Calculated properties

| crystal | symmetry | system | theory | remark | result |
|---|---|---|---|---|---|
| first-order saddle point on the gas-phase potential energy surface for Si(CH3)3(OCH3) + Si(NH2)4 → Si(CH3)3(NH2) + Si(NH2)3(OCH3) | - | singlet path; second reactant: a molecular model of an amino group; surface modeled: silicon nitride | ωB97X-D3(BJ) | - | Si-O distance (forming bond) 1.98 Å; Si-O Mayer bond order (forming bond) 0.47 |
| SiCl2I2 on Si-terminated tetragonal MoSi2(112) | - | - | RPBE//rev-vdW-DF2 | the same calculation in rev-vdW-DF2 missed its lab check; an adsorbate has partly split | adsorption energy (negative if bound) 0.25 eV; formation energy (against HCl(g), SiH4(g), HI(g) and H2(g)) -2.24 eV |
| bond scission of adsorbed NH2NH that gives NH2N* and H* on molybdenum (111) | - | - | optB88-vdW//rev-vdW-DF2 | the same calculation in rev-vdW-DF2 missed its lab check | activation barrier from the adsorbed reactant 1.17 eV |
| hydroxylated (-111)-oriented monoclinic HfO2 surface with 2.3 × 10¹⁴ terminal and 2.3 × 10¹⁴ bridging OH per cm² | - | band of the symmetric Si-C stretch of CH3 bonded to Si (one mode per cell) at the reacting site after the step O-H* + SiMe3(NMe2) → O-SiMe3* + HNMe2, slab model with a cell area of 1.3 nm² | DFT-PBEsol | not checked against measurements; the product may have lower forms | infrared intensity (per cell, field normal to the surface) 0.2 km/mol |
| amorphous form of InGaZnO4 | - | In atom (bonded to 5 O; 3.80 Å from the defect) at an O vacancy holding two H (charge +2; as one H on metal and a hydroxyl; the missing O was bonded to 1 In, 1 Ga and 1 Zn; nearest metals Ga at 1.8 Å, In at 2.4 Å, Zn at 2.5 Å, Zn at 3.0 Å and Ga at 3.6 Å) | LAK on r2SCAN geometries | such values missed their lab check, which had only other elements; a learned potential made the glass | quadrupole coupling C_Q of ¹¹⁵In 166 MHz |
| splitting of HCOOH* into co-products HCO* and OH* on the (10-15) face of ruthenium | - | - | harmonic transition-state theory on rev-vdW-DF2 | this method missed its lab check on barriers | log10 of the forward rate constant in s⁻¹ (200 °C) 9.0; log10 of the forward rate constant in s⁻¹ (300 °C) 9.8; log10 of the forward rate constant in s⁻¹ (400 °C) 10.3; log10 of the backward rate constant in s⁻¹ (300 °C, per site at unit coverages) -0.3; log10 of the reaction probability per collision from the gas (300 °C) 0.0 |
| single Rh adatom at an Ni-substituted B-type step of Rh(111), with every second edge atom replaced by Ni | - | - | DFT-PBEsol | functionals disagree on its spin; the added element's arrangement is assumed | distance to the nearest Rh atom (at the step's foot) 2.49 Å; Bader charge (at the step's foot) -0.04 e; magnitude of its Hirshfeld spin moment (at the step's foot) 0.00 μB |
| the gas-phase dissociative ionization e⁻ + SiPh(OMe)3 → Si(OMe)3⁺ + Ph + 2 e⁻ | - | - | r2SCAN-D4//ωB97X-D3(BJ) | not checked against measurements | thermochemical threshold energy at 0 K 10.43 eV |
| a Si dangling bond (backed by two O and one Si) with added NH2 near the interface of SiO2 on Si(110) | - | 1.4 Å into the amorphous SiO2 from interface 1 | HISS | one site in one model; shallow levels aren't counted; a lower structure may be missing | stable charge across the gap of Si 0.00 e |
| one added water molecule (whole or as two hydroxyls) in amorphous In-Ga-Zn oxide (In:Ga:Zn = 1:4:1) | - | charge 0, as two hydroxyls, with O bonded to Ga at 1.97 Å, In at 2.19 Å, and O bonded to Ga at 1.97 Å, Ga at 2.04 Å, Zn at 2.44 Å | DFT (r2SCAN) | a learned potential made the glass | highest harmonic wavenumber of the defect's atoms, with the host held 3719 cm-1; mean Bader charge of that O -1.29 e |
| gas-phase dissociation SnCl3(NEt2) → SnCl3 + NEt2 | - | - | B2GP-PLYP-D3(BJ)//ωB97X-D3(BJ) | not checked against measurements | bond dissociation energy at 0 K 2.60 eV |
| regular O site near the interface between amorphous InGaZnO4 and amorphous HfO2 on top of it | - | 6.5 Å into the amorphous InGaZnO4 from interface 2, total charge +1, reaction: O-H → H on another O, sought towards the channel's middle | HISS + transition-state theory with a kT/h prefactor | one path at one site in one model; not checked against measurements | log10 of the zero-point-corrected forward rate per second (at 125 °C) 9.5; log10 of the zero-point-corrected forward rate per second (at 400 °C) 11.1; log10 of the zero-point-corrected reverse rate per second (at 125 °C) 3.1; log10 of the zero-point-corrected reverse rate per second (at 400 °C) 7.3 |
| non-crystalline In–Ga–Zn oxide with [In]:[Ga]:[Zn] = 2:1:1 | - | O atom (bonded to 2 In, 1 Ga and 1 Zn; 3.22 Å from the defect) at interstitial H (charge -1; as H on metal; nearest metals Zn at 1.7 Å, In at 2.0 Å, Ga at 2.7 Å, In at 3.2 Å and In at 3.3 Å) | LAK on r2SCAN geometries | such values missed their lab check; a learned potential made the glass; usually not the lowest form at this charge | quadrupole coupling C_Q of ¹⁷O -3.71 MHz |
| initially bare Si(100), with buckled dimers (p(2×2)), after adsorbing 5.1 H per nm² | - | removal of one surface atom as SiH2(g), 1.18 nm² cell | RPBE//r2SCAN+rVV10 | not checked against measurements; an upper bound | removal energy (at the easiest site found, with any ligands taken from the surface) 5.50 eV |
| reaction HOCl + Si(OH)(SiH3)3 → HCl + Si(OH)(SiH3)2(OSiH3) in aqueous solution | - | in pure water, 1 M undissociated molecules, continuum solvation only | ωB97M-V/C-PCM//B3LYP-D4 | checked against only a few measurements | Gibbs energy of reaction at 25 °C -437.5 kJ/mol |
| Cu at the fcc Ir Σ7 (321)[-111] symmetric tilt GB | - | replacing Ir at the most compressed boundary site, coverage of one solute atom per 0.83 nm² | DFT (r2SCAN) | this method missed its lab check | segregation energy from a substitutional site in bulk Ir (negative if bound) 0.04 eV |
| reaction SiF2(NHSiH3)2 + H2O → SiH3(NH2) + SiF2(OH)(NHSiH3) in aqueous solution | - | in pure water, 1 M undissociated molecules, continuum solvation only | ωB97M-V/C-PCM//B3LYP-D4 | checked against only a few measurements | Gibbs energy of reaction at 25 °C -38.8 kJ/mol |
| In-Ga-O in the amorphous phase (In:Ga at. ratio 2:1) | - | Ga atom (bonded to 4 O; 3.02 Å from the defect) at interstitial H (charge -1; as H on metal; nearest metals Ga at 1.8 Å, In at 1.8 Å, In at 2.9 Å, Ga at 3.0 Å and Ga at 3.3 Å) | DFT (r2SCAN) | not checked against measurements; a learned potential made the glass; usually not the lowest form at this charge; without the cell's charged background, about 0.2 eV higher per unit of positive charge; with the core hole its sign may differ | initial-state Ga 1s binding-energy shift (relative to its element's mean in the defect-free film) -0.14 eV; initial-state Ga 1s binding-energy shift (relative to the same atom without the defect) -0.03 eV |
| an isolated pair of neutral S and Mo atoms | - | lowest electronic state found, positive if the Mo end is positive | scalar-relativistic r2SCAN | - | dipole moment (1.1 Å apart) 0.57 D; dipole moment (1.2 Å apart) -1.11 D; dipole moment (1.3 Å apart) -0.20 D; dipole moment (1.4 Å apart) -0.06 D; dipole moment (1.5 Å apart) 0.41 D; dipole moment (1.6 Å apart) 0.78 D |
| beta-Si3N4 | P6_3/m | O_{i}, total magnetic moment 1 μB for q = -1 and 0 μB for q = -2 | DFT (r2SCAN) | one charge is never the lowest (negative U); such energies were too low in their lab check | vertical emission energy if radiative (electron capture at charge -1) 1.15 eV; vertical photoionization energy (hole release from charge -1) 3.84 eV |
| Ga-substituted rutile TiO2 (8-f.u. supercell, 2 Ga_Ti, 1 oxygen vacancy) | - | pseudomorphic (110) film on IrO2, lowest-energy arrangement identified, space group P1, parent rutile axes, a ≤ b | DFT-PBEsol | not checked against measurements; for one orientation of the dopants; undoped rutile TiO2 comes out much too soft; includes local shifts around the defects | mean polar displacement of Ti along a 0.117 Å; mean polar displacement of Ti along b 0.054 Å; mean polar displacement of Ti along c 0.092 Å |
| SiCl4 on clean α-Al2O3(1-102) | - | coverage 0.82 × 10¹⁴ cm⁻², molecular state | r2SCAN+rVV10 | not checked against measurements; a bond of the surface opens | adsorption energy (negative if bound) -1.97 eV |
| isolated neutral Se–Xe atom pair | - | lowest state found, impact parameter b = 0, vs. Ecm | scalar-relativistic Hartree-Fock | not checked against measurements | distance of closest approach (at 1 eV) 2.822 Å; distance of closest approach (at 3 eV) 2.249 Å; distance of closest approach (at 10 eV) 1.845 Å; distance of closest approach (at 30 eV) 1.548 Å; distance of closest approach (at 100 eV) 1.220 Å; distance of closest approach (at 300 eV) 0.937 Å |
| unsupported 6-cation-layer ZrO2 (100) slab cleaved from the antipolar Pbca phase | - | reference cell for hkl: 10.1 × 5.3 × 5.1 Å, adsorbate loading per face: 1 HCl per 27 Å² | one-shot HSE06 on r2SCAN+rVV10 orbitals and geometries | not checked against measurements | surface energy (mean of both faces, relative to the crystal and free HCl at 0 K) 0.65 J/m2; energy relative to the bulk monoclinic (P21/c) phase and free HCl at 0 K 235.9 meV per cation; energy of the crystal that it was cut from relative to the bulk monoclinic (P21/c) phase 54.5 meV per cation; energy change from the bare film (per HCl taken up, negative if favorable) -1.843 eV |
| methylated amorphous SiO2 (a model of SiOCH), with 2.8 Si-CH3 and 1.4 OH per nm² | - | reaction O-H* + SiMe2(C2H4CF3)(NMe2) → O-SiMe2(C2H4CF3)* + HNMe2 (SiMe2(C2H4CF3)(NMe2) = (dimethylamino)dimethyl(3,3,3-trifluoropropyl)silane), 1.45 nm² cell | rev-vdW-DF2//r2SCAN+rVV10 | not checked against measurements; one patch of a glass that a learned potential made; the slab may have a lower form | reaction energy (from the separated reactants to the adsorbed products) -1.44 eV; reaction energy (from the separated reactants to the separated products) -1.11 eV; desorption energy of the gaseous product 0.33 eV |
| In-Zn-O in the amorphous phase (In:Zn at. ratio 1:3) | - | Zn atom (bonded to 4 O; 2.61 Å from the defect) at interstitial H (charge -1; as a hydroxyl; nearest metals Zn at 2.0 Å, Zn at 2.2 Å, Zn at 2.6 Å, In at 2.6 Å and Zn at 2.7 Å) | DFT (r2SCAN) | such values missed their lab check; a learned potential made the glass; it may ionize in a larger cell; metals trap two of the electrons, and in HSE06 such forms are almost never as stable as charge +1 | quadrupole coupling C_Q of ⁶⁷Zn 27.1 MHz; field-gradient asymmetry η 0.53 |
| bixbyite In2O3 | Ia-3 | Ca on In's site, charge 0, spin 1/2, on the In site with 6 O at a mean 2.18 Å, about C1 symmetry, nucleus: In with 6 O at 2.13 to 2.20 Å, 2.16 Å from the atom with the most spin | DD-PBE0 on HSE06 geometries | a lower, rearranged state exists; the isotropic part lacks core polarization | isotropic ¹¹⁵In hyperfine coupling a -138 MHz; axial ¹¹⁵In hyperfine coupling b (A∥ = a + 2b) -3.34 MHz |
| isolated neutral Na–In atom pair | - | pair energy minus the sum of the isolated-atom energies, lowest state found | scalar-relativistic PBE0 | not checked against measurements | interaction energy (1.1 Å apart) 61.60 eV; interaction energy (1.2 Å apart) 39.87 eV; interaction energy (1.3 Å apart) 26.37 eV; interaction energy (1.4 Å apart) 17.87 eV; interaction energy (1.5 Å apart) 12.38 eV; interaction energy (1.6 Å apart) 8.742 eV |
| gas-phase reaction BMe2Et → BMe2 + Et | - | - | a collision-limit estimate on r2SCAN-D4//PBE0-D3(BJ) | not checked against measurements | log10 of an upper bound on the high-pressure rate constant in s⁻¹ (200 °C) -22.0; log10 of an upper bound on the high-pressure rate constant in s⁻¹ (300 °C) -14.7; log10 of an upper bound on the high-pressure rate constant in s⁻¹ (400 °C) -9.5 |
| reaction H2* + Cl* → HCl* + H* on Al/Co-terminated CoAl(110) | - | - | harmonic transition-state theory on rev-vdW-DF2 | this method missed its lab check on barriers; only an estimate, as no saddle converged | log10 of the forward rate constant in s⁻¹ (200 °C, per site at unit coverages) -3.0; log10 of the forward rate constant in s⁻¹ (300 °C, per site at unit coverages) -0.7; log10 of the forward rate constant in s⁻¹ (400 °C, per site at unit coverages) 0.8; log10 of the backward rate constant in s⁻¹ (300 °C, per site at unit coverages) 5.8 |
| the reactant complex of the gas-phase oxygen transfer MoCl4 + N2O → MoOCl4 + N2 | - | triplet | ωB97M-V//ωB97X-D3(BJ) | not checked against measurements | enthalpy at 298 K relative to the separated reactants -20.4 kJ/mol |
| the aqueous equilibrium [Fe(C2H5NO2)(OH)(H2O)4]²⁺ ⇌ [Fe(C2H4NO2)(OH)(H2O)3]⁺ + H2O + H⁺ | - | ligand, in any protonation state: glycinate | r2SCAN-D4/SMD//B3LYP-D4 with no outer waters and a literature proton hydration energy | the same calculation in ωB97M-V/SMD missed its lab check; the method's mean absolute error on like measurements is 4.0 log units | pKa at 25 °C 1.2 |